compound	space group	theory	result
Rb2LiPdF6	I4/mmm	DFT-r2SCAN	mean Pd spin moment together with the spin it induces in its surroundings 1 μ_B
TiZn	P4/mmm, No. 123	DFT-r2SCAN	mean Ti spin moment together with the spin it induces in its surroundings 0.95 μ_B
pyrite-type MnSe2	Pa-3	DFT-r2SCAN	mean Mn spin moment together with the spin it induces in its surroundings 4.85 μ_B
Li3Ca2OsO6	C2/m, No. 12	DFT-r2SCAN	mean Os spin moment together with the spin it induces in its surroundings 3 μ_B